Compound	Case	Theory	Remark	Result
fully oxygen-covered TiN(111), with the O adatoms extending the N sublattice and a third of them carrying H	surface Ti atom (bonded to 3 O, and to 2 F of the adsorbate; 1.0 Å above the adsorbate-free surface's top heavy atom) beside reacted XeF2 (split into Xe (with no bond to the surface) and 2 × F (on Ti)), areal coverage of 1.08 per square nanometer	r2SCAN ΔSCF on r2SCAN+rVV10 geometries	its lab check passed, but had no case like this; an idealized termination; other products may be lower	Ti 2p3/2 BE shift from the substrate signal 1.76 eV; Ti 2p3/2 BE shift from the substrate line (initial-state part only) 1.76 eV; relaxation contribution to the Ti 2p3/2 chemical shift with respect to the substrate peak 0.00 eV
bare C54-TiSi2(001)	surface Ti atom (bonded to H and 8 Si; level with the adsorbate-free surface's top heavy atom) beside reacted GeH4 (split into GeH3 (on Si and Ti) and H (on Si and Ti)), coverage 0.64 per nm²	RPBE ΔSCF on r2SCAN+rVV10 geometries	its lab check passed, but had no case like this; the thin slab distorts; the surface is metastable, as it has a lower form; other products may be lower	Ti 2p3/2 BE shift from the substrate signal 0.50 eV